First-principles data

At the HSE level, tetragonal LaScN2 in P4/nmm, #129 shows a calculated least direct gap of 0.92 eV, a density of 5.66 g/cm³ and an energy above competing phases of 161 meV/atom. At the r2SCAN+rVV10 level, tetragonal ZnGa2GeN4 in I-4, #82 shows a volume of 11.3 Å³ per atom. According to r²SCAN, NaEuO(SO4) in Cmme (remark: the magnetic order is undecided) has a largest atomic moment of 6.03 μB, a magnetisation of 0.65 T, a size of the spin polarisation at Fermi level of 100 % and a lead of parallel spins over the best other order of 0.0 meV per magnetic atom. At the GGA-PBE level, NaTl2TaS4 in Ama2 shows a volume of 28.0 Å³ per atom. At the r²SCAN level, tetragonal NaMg2NiH5 in I4/mcm, #140 shows a magnetic moment of 0.00 μB per atom. At the r2SCAN linear response level, monoclinic Li2TcO3 in C2/m, #12 shows a magnon bandwidth by linear response of 374 meV, a Curie-Weiss temperature by linear response of -1565 K and a magnon speed by linear response of 176.6 km/s. At the r²SCAN level, Be3ScO3(BO3) in R3 shows a calculated band gap of 5.28 eV. According to r²SCAN, monoclinic AlVO4 in P21/c, #14 has a calculated least direct gap of 3.89 eV.